Computed values

PBEsol on HSE06 geometries run on hexagonal gallium(III) nitride, Ag_Ga, charge +1, spin 3/2, about C3v symmetry, nucleus: Ga with 4 N at 1.94 to 1.95 Å, 3.23 Å from the atom with the most spin, mean of 3 alike (remark: the isotropic part lacks core polarization) finished: gallium-69 contact hyperfine constant = -16.6 MHz, b(⁶⁹Ga) (axial hf term, A∥ = a + 2b) = 0.94 MHz